When PtAgBi₆(112̄0) surface in R3̄ (d_slab = 7.0 Å) is calculated with PBEsol, the surface energy is 0.5 J/m².
We ran MS1 on ScTi₂N₂(010) surface in Immm (d_slab = 8.2 Å) (remark: doubtful: it includes the strain energy of another functional's geometry) and found that its surface energy is 1.8 J/m².
We ran EAM (force field) on AgAl₈(101) surface in I4/mmm (d_slab = 10.9 Å) and found that its surface energy is 1.1 J/m².
We ran SG4 on Cr₃C₂(0001) surface in R3̄c (d_slab = 9.1 Å) and found that its surface energy is 3.4 J/m².
When Ag₂Cu₅(112̄0) surface in R3̄m (d_slab = 6.7 Å) is calculated with HSE06 (remark: doubtful: it includes the strain energy of another functional's geometry), the surface energy is 1.1 J/m².
We ran PET-OMat-S (machine-learned potential) on Ru₂CoNiGe₄(010) surface in Cm (d_slab = 9.3 Å) and found that its surface energy is 1.5 J/m².
When the (010) surface of La2AlSi in Pmc21 (6.1 Å film) is calculated with r2SCAN+rVV10+SOC, the surface energy is 1.2 J/m².
When Ni₃AuSn₆(112̄0) surface in R3̄m (d_slab = 4.3 Å) is calculated with PBEsol, the surface energy is 0.9 J/m².
We ran r2SCAN on Sb₅Se₈(001) surface in F4̄3m (d_slab = 5.8 Å) and found that its surface energy is 0.1 J/m².
We ran PBEsol on Hf₄GeSi(100) surface in I422 (d_slab = 6.5 Å) and found that its surface energy is 2.7 J/m².
We ran PET-OMAD-S (machine-learned potential) on La₃W₂N₆(101) surface in I4/mmm (d_slab = 7.8 Å) and found that its surface energy is 1.0 J/m².
We ran r2SCAN on YIr₃(100) surface in C2/m (d_slab = 12.9 Å) and found that its surface energy is 2.1 J/m².
We ran LDA on HfMn₂P₂(100) surface in I4/mmm (d_slab = 5.7 Å) (remark: doubtful) and found that its surface energy is 2.9 J/m².
We ran HISS+SOC on Ta₂WMn(001) surface in Pmma (d_slab = 8.8 Å) (remark: doubtful: it includes the strain energy of another functional's geometry) and found that its surface energy is 3.4 J/m².
When V₃W₃Ge₂(101̄0) surface in R32 (d_slab = 7.9 Å) is calculated with PET-OMat-S (machine-learned potential), the surface energy is 2.4 J/m².
When the (110) surface of YAuAgAl in F-43m (9.5 Å film) is calculated with PBEsol, the surface energy is 1.1 J/m².
When NaFeO₆I(112̄0) surface in P312 (d_slab = 7.5 Å) is calculated with r2SCAN, the surface energy is 1.0 J/m².
We ran HSE06 on the (11-20) surface of NaRhS2 in P-3m1 (3.6 Å film) (remark: doubtful: it includes the strain energy of another functional's geometry) and found that its surface energy is 1.0 J/m².
We ran MACE-MPA-0 (machine-learned potential) on the (110) surface of MoRhPt in I4mm (3.9 Å film) and found that its surface energy is 2.4 J/m².
We ran r2SCAN on the (100) surface of HfCo2Al5 in I4/mmm (5.9 Å film) and found that its surface energy is 2.2 J/m².
We ran HSEsol on MgHg₃Te₄(112̄0) surface in R3m (d_slab = 9.2 Å) (remark: doubtful: it includes the strain energy of another functional's geometry) and found that its surface energy is 0.2 J/m².
We ran HSE06 on AgHS(110) surface in Ama2 (d_slab = 4.3 Å) and found that its surface energy is 0.1 J/m².
We ran TM on NbRh(101) surface in P4/mmm (d_slab = 11.4 Å) (remark: doubtful: it includes the strain energy of another functional's geometry) and found that its surface energy is 2.7 J/m².
When Sc₃GaAlN₅(010) surface in Imm2 (d_slab = 4.4 Å) is calculated with r2SCAN+D3(BJ)-ATM, the surface energy is 1.3 J/m².